{"compound": "V_O defect in a stack of m-HfO2(010) sandwiched between TiN(001) electrodes, with added O at an areal density of 3.7 nm⁻²", "system": "within the monoclinic HfO2 layer, d = 4.7 Å from the electrode's outermost plane, interface 2, 3 Hf neighbours, 9.4×10¹³ cm^-2", "method": "hybrid DFT (HSE06)", "remark": "one site in one model; only metastable here; another charge is nearly as low", "charge state at the electrode's Fermi level [e]": 1, "number of Bader electrons that the electrode gains from the defect": 0.55, "shortest distance across the vacancy, Hf-Hf [Å]": 3.55}